We ran HSEsol on monoclinic In₆Ga₆P₉SbAs₂ (Pm, no. 6) (remark: doubtful: it includes the strain energy of another functional's geometry) and found that its energy relative to the composition-weighted average of In₂Ga₂P₃As and In₂Ga₂P₃Sb in their Pmm2 forms is 2.193 meV atom⁻¹.